Computed values

DFT (PBE) run on Ni4Pt2Fe(11-20) [R-3m], 4.0 Å film finished: surface energy γ = 1.96 J m-2